Computed values

Crystal  Space group  System  Functional  Remark  Result
gas-phase reaction ReCp(CO)2(NCMe) → ReCp(CO)(NCMe) + CO  -  NCMe: acetonitrile  a collision-limit estimate on ωB97M(2)//PBE0-D3(BJ)  not checked against measurements; a ground state's spin is unsure  upper-limit estimate of log10(k$_∞$ / s⁻¹) at T = 200 °C -12.8; upper-limit estimate of log10(k$_∞$ / s⁻¹) at T = 300 °C -7.4; upper-limit estimate of log10(k$_∞$ / s⁻¹) at T = 400 °C -3.6
reaction cyclo[CH(CH(CH3)2)CH2CH2CH(CH3)CH2CH2]* → cyclo[C(CH(CH3)2)CH2CH2CH(CH3)CH2CH2]* + H* on Ru(10-15)  -  -  r2SCAN+rVV10//rev-vdW-DF2  not checked against measurements  reaction energy for separately adsorbed reactants and products -0.21 eV
a-InGaZnO (In:Ga:Zn = 5:1:6)  -  O atom (neighbours Zn at 1.96 Å (which has 4 O), Zn at 1.99 Å (4 O), In at 2.05 Å (5 O); 3.53 Å from the defect) at an O vacancy (charge 0; the missing O was bonded to 2 In and 1 Ga; nearest metals Ga at 1.5 Å, In at 1.8 Å, Zn at 3.2 Å, In at 3.3 Å and Zn at 3.4 Å), spectral broadening 1 eV, measured ZnO peak used as the energy calibration standard  r2SCAN with half a core hole  not checked against measurements; a learned potential made the glass; includes a lasting rearrangement of the glass  absolute height of the 1st of 5 peaks in the oxygen K-edge absorption spectrum 0.94 Mb; σ$_{abs}$ at O K-edge peak 2 of 5 1.02 Mb; oxygen K-edge X-ray absorption cross section at peak 3 of 5 0.69 Mb; cross section at the 4th of 5 maxima in the O K-edge XANES 0.49 Mb; cross section at the 5th of 5 maxima in the O K-edge XANES 0.55 Mb
NiAl  Pm$\bar{3}$m, #221  stretched along [111] with all other stress components relaxed to a constant 4 GPa hydrostatic pressure, stress and strain in excess of their hydrostatic values  PBEsol  not checked against measurements; in r2SCAN an instability sets in before the peak  ideal tensile strength σ$_{ideal}$ at the first Cauchy stress maximum 26.0 GPa; engineering tensile strain at peak stress 25 %
rock salt MgO  -  Fe$_{\mathrm{i}}$  DD-RSH-CAM  a lower state may be missing; less sure for a partly filled d or f shell; the host's gap may be too wide; this method missed its lab check  ε(0/1−) − E$_v$ 8.39 eV; E$_c$ − ε(0/1−) 0.13 eV
free-standing (201) slab of antipolar orthorhombic (Pbca) Hf$_{0.5}$Zr$_{0.5}$O$_2$ with 8 cation layers  -  clean slab, Hf and Zr on alternating planes, indexed to a 10.0 × 5.2 × 5.1 Å bulk cell  PBEsol on r2SCAN+rVV10 geometries  not checked against measurements  surface energy per unit area (mean of both faces) 1.53 J m⁻²; total energy relative to the bulk m-phase (P21/c) 485.6 meV per cation; polymorph energy of the bulk from which the slab was cut, measured from the monoclinic (P21/c) bulk 40.9 meV per cation; magnitude of the vacuum-level offset between the two faces 0.01 eV
alpha-GeTe  R3m  interstitial Au, with chemical potentials relative to the elements of 0 eV for Au  r2SCAN+rVV10 with HSE06 band edges  a lower state may be missing; not checked against measurements  energy of formation for net charge +1 with the electron chemical potential at the VBM 0.99 eV; ΔH$_f$ (E$_F$ = E$_{VBM}$ + E$_g$/2) 1.35 eV
Ga-substituted rutile TiO$_2$ (8-f.u. supercell, 2 Ga_Ti, 1 oxygen vacancy)  -  single-domain (001) film at 0 K, biaxial strain of +2%, lowest-energy atomic arrangement found, space group P1, ideal rutile basis with a ≤ b, constant-strain values  PBEsol  the same calculation in r2SCAN+rVV10 missed its lab check; the cell is polar, so this may be a frozen ferroelectric's response; r2SCAN+rVV10 missed a lab check of how strain shifts anatase's soft mode; undoped rutile TiO2 comes out much too soft  change in out-of-plane polarization from 0 to 1 MV/cm, for the softer sign of the field 4.83 μC cm⁻²; stored energy density at an out-of-plane field of 1 MV/cm in the softer direction 2.42 J/cm³